[PBEsol+DMFT] CoAgSb2 (P-3m1): largest lasting moment of a d shell in the paramagnet = 0.200 μB, largest instantaneous moment of a d shell = 1.336 μB, mass enhancement of the quasiparticles = 1.277
[PBEsol+DMFT] trigonal Ba₃RuSb₂O₆ (P-3m1): largest lasting moment of a d shell in the paramagnet = 0.017 μB, largest instantaneous moment of a d shell = 0.987 μB, mass enhancement of the quasiparticles = 1.030
[PBEsol+DMFT] tetragonal WVO₄ (P-42₁m): largest lasting moment of a d shell in the paramagnet = 0.518 μB, largest instantaneous moment of a d shell = 1.653 μB, mass enhancement of the quasiparticles = 1.519
[PBEsol+DMFT] tetragonal ZrTiGe (I4/mmm): largest lasting moment of a d shell in the paramagnet = 0.333 μB, largest instantaneous moment of a d shell = 1.666 μB, mass enhancement of the quasiparticles = 1.251
[PBEsol+DMFT] triclinic MgMn₂P₂O₈F₂ (P-1): largest lasting moment of a d shell in the paramagnet = 3.939 μB, largest instantaneous moment of a d shell = 4.008 μB
[PBEsol+DMFT] (110)-oriented tetragonal CoPt₂Cu surface (P4/mmm), thickness t = 3.8 Å: largest lasting moment of a d shell in the paramagnet = 1.917 μB, largest instantaneous moment of a d shell = 2.057 μB
[PBEsol+DMFT] monoclinic niobium diarsenide (C2/m): largest lasting moment of a d shell in the paramagnet = 0.040 μB, largest instantaneous moment of a d shell = 1.710 μB
[PBEsol+DMFT] monoclinic AgRhF₄ (C2/c): largest lasting moment of a d shell in the paramagnet = 0.043 μB, largest instantaneous moment of a d shell = 0.810 μB
[PBEsol+DMFT] MnSn2 (I4/mcm), Be substituting for Sn, 1 in 16: largest lasting moment of a d shell in the paramagnet = 3.068 μB, largest instantaneous moment of a d shell = 3.322 μB
[PBEsol+DMFT] HfZrV2S8 (C2/m), sheet, 1 layer: largest lasting moment of a d shell in the paramagnet = 0.910 μB, largest instantaneous moment of a d shell = 1.887 μB, mass enhancement of the quasiparticles = 1.750
[PBEsol+DMFT] Rh7Ni (Fm-3m): largest lasting moment of a d shell in the paramagnet = 0.336 μB, largest instantaneous moment of a d shell = 1.333 μB
[PBEsol+DMFT] (10-11)-oriented rhombohedral NbMo₆ surface (R-3m), thickness t = 7.6 Å: largest lasting moment of a d shell in the paramagnet = 0.149 μB, largest instantaneous moment of a d shell = 1.829 μB, mass enhancement of the quasiparticles = 1.130
[PBEsol+DMFT] tetragonal Ti₃WAl₂ (P4/mmm): largest lasting moment of a d shell in the paramagnet = 0.271 μB, largest instantaneous moment of a d shell = 1.675 μB
[PBEsol+DMFT] YTiIr2Al (I-4m2): largest lasting moment of a d shell in the paramagnet = 0.110 μB, largest instantaneous moment of a d shell = 1.567 μB, mass enhancement of the quasiparticles = 1.044
[PBEsol+DMFT] CoPt, (001)-oriented film, ~7 Å thick, outermost Pt replaced by Ni: largest lasting moment of a d shell in the paramagnet = 1.180 μB, largest instantaneous moment of a d shell = 1.723 μB, mass enhancement of the quasiparticles = 4.431
[PBEsol+DMFT] trigonal ordered NbW₀.₅Mo₀.₅Se₄ (P3m1), bismuth-on-niobium substitution (Bi_Nb) (site 1 of 2), substituted fraction x = 1/8: largest lasting moment of a d shell in the paramagnet = 0.258 μB, largest instantaneous moment of a d shell = 1.774 μB
[PBEsol+DMFT] tetragonal Mo₄CP (I422): largest lasting moment of a d shell in the paramagnet = 0.094 μB, largest instantaneous moment of a d shell = 1.737 μB, mass enhancement of the quasiparticles = 1.105
[PBEsol+DMFT] ZnV2O4 (I41/amd): largest lasting moment of a d shell in the paramagnet = 1.870 μB, largest instantaneous moment of a d shell = 2.127 μB
[PBEsol+DMFT] (010)-oriented orthorhombic Ti₂Ta₂Zn surface (Fmmm), thickness t = 4.3 Å: largest lasting moment of a d shell in the paramagnet = 0.355 μB, largest instantaneous moment of a d shell = 1.720 μB, mass enhancement of the quasiparticles = 1.242
[PBEsol+DMFT] tetragonal Zr₂NbCN₂ (I4/mmm): largest lasting moment of a d shell in the paramagnet = 0.050 μB, largest instantaneous moment of a d shell = 1.644 μB, mass enhancement of the quasiparticles = 1.043
[PBEsol+DMFT] Ta4MoSi3C8 (P3m1): largest lasting moment of a d shell in the paramagnet = 0.290 μB, largest instantaneous moment of a d shell = 1.783 μB
[PBEsol+DMFT] monoclinic Li₂CuRhO₄ (P2/m): largest lasting moment of a d shell in the paramagnet = 0.606 μB, largest instantaneous moment of a d shell = 1.367 μB
[PBEsol+DMFT] tetragonal nickel aluminate (I4₁/amd), carbon-on-oxygen substitution (C_O), substituted fraction x = 1/16: largest lasting moment of a d shell in the paramagnet = 1.930 μB, largest instantaneous moment of a d shell = 1.952 μB
[PBEsol+DMFT] monoclinic Hf₄Nb₂C₃N₃ (P2/m): largest lasting moment of a d shell in the paramagnet = 0.093 μB, largest instantaneous moment of a d shell = 1.649 μB
[PBEsol+DMFT] orthorhombic manganese monoboride (Cmcm), cobalt-on-manganese substitution (Co_Mn), substituted fraction x = 1/12: largest lasting moment of a d shell in the paramagnet = 1.576 μB, largest instantaneous moment of a d shell = 2.364 μB
[PBEsol+DMFT] Ti4SnBiN2 (P-6m2), neutral N vacancy, 32-atom cell: largest lasting moment of a d shell in the paramagnet = 0.243 μB, largest instantaneous moment of a d shell = 1.611 μB
[PBEsol+DMFT] CrHfCN (P3m1), neutral Hf-on-Cr antisite (site 1 of 3), 48-atom cell: largest lasting moment of a d shell in the paramagnet = 2.573 μB, largest instantaneous moment of a d shell = 2.939 μB
[PBEsol+DMFT] tetragonal YFePd₆ (P4/mmm): largest lasting moment of a d shell in the paramagnet = 3.024 μB, largest instantaneous moment of a d shell = 3.125 μB
[PBEsol+DMFT] L12 MnNi₃: largest lasting moment of a d shell in the paramagnet = 3.447 μB, largest instantaneous moment of a d shell = 3.624 μB
[PBEsol+DMFT] (100)-oriented orthorhombic BaNi₂Si surface (Pmmn), thickness t = 8.0 Å: largest lasting moment of a d shell in the paramagnet = 0.075 μB, largest instantaneous moment of a d shell = 0.943 μB, mass enhancement of the quasiparticles = 1.201
[PBEsol+DMFT] TiCoCu (P4/nmm), Zn substituting for Cu, 1 in 8: largest lasting moment of a d shell in the paramagnet = 0.330 μB, largest instantaneous moment of a d shell = 1.624 μB
[PBEsol+DMFT] MnPdTe₄, (010)-oriented film, t_film ≈ 8 Å, surface ∥ parent {11-20}_hex: largest lasting moment of a d shell in the paramagnet = 3.609 μB, largest instantaneous moment of a d shell = 3.757 μB